DFT results

| Formula | Case | Theory | Result |
|---|---|---|---|
| monoclinic zirconium dioxide | Al_Zr-Ca_Zr, net charge -3 e | r²SCAN | Bader charge of O (one atom 3.9 Å from the defect's centre) -1.41 e; Bader charge of O (one atom 4.0 Å from the defect's centre) -1.35 e; Bader charge of O (one atom 4.3 Å from the defect's centre) -1.36 e |
| monoclinic hafnia | C_O-Ti_Hf, charge +2, on the O site with 3 Hf at 2.04 to 2.14 Å, atom: O with 1 C at 1.50 Å, 2 Hf at 2.18 to 2.19 Å and 1 Ti at 2.32 Å, 1.5 Å from the defect | r²SCAN | Bader charge of O (ground state) -1.20 e; change in the Bader charge of O (from the perfect crystal) 0.09 e |